[optB88-vdW on rev-vdW-DF2 geometries] bare Cu(111) substrate, ordered monolayer of the carboxylic acid C12H25NO2 (R-COOH → RCOO* + ½ H2, R = 11-aminoundecyl), 4.55 molecules per nm², 1 per cell (remark: this kind of calculation missed its lab check; such changes were mostly too negative; noisy by about 0.05 eV): ΔΦ = -1.90 eV
[optB88-vdW on rev-vdW-DF2 geometries] unmodified Cu₂O (111) surface, ordered monolayer of the sulfonic acid C12H26O3S (R-SO3H → RSO3* + H*, R = dodecyl, H* on a surface anion), 3.23 molecules per nm², 1 per cell (remark: this kind of calculation missed its lab check; such changes were mostly too negative; a non-stoichiometric surface may be more stable; includes a rearrangement of the surface): coating-induced work function change Δφ from the vacuum level shift under flat-band conditions = -0.98 eV